compound, space group, case, theory, remark, minimum stable charge q_min [e]
4H-silicon carbide, P6₃mc, "iron incorporated on the carbon sublattice (FeC), lattice site of multiplicity 2 and Wyckoff letter a, bonded to 4 Si, bond lengths averaging 1.89 Å", r2SCAN with HSE06 band edges, a charge may not be stable; this method missed its lab check, -2